orthorhombic MgCu2O3 (Pmmn), (010)-oriented surface, d_slab = 4.8 Å | GGA-PBE | D(E) averaged from about 0.2 eV below to about 0.2 eV above E_F 0.724 states/eV per atom | maximum local spin moment 0.235 μB
ZrTaWMoAl12 (Pmm2) | AM05 (remark: doubtful: it includes the strain energy of another functional's geometry) | formation energy -0.30 eV/atom